crystal & system & functional & Ge-F distance at the transition state (a bond that the reaction forms) [Å] & scissile F–S bond length in the transition structure [angstrom] & transition-state imaginary frequency ν‡ (lower limit) [cm-1] \\
\hline
Ge(100)-(2×1):H with one H per dimer atom & etch step (*Ge)2(*GeH)Ge• + SF4(g) → (*Ge)2(*GeH)GeF + SF3(g) (the dangling bond taking F from SF4), 1.28 nm² slab model & r2SCAN+rVV10 & 2.26 & 1.91 & 265 \\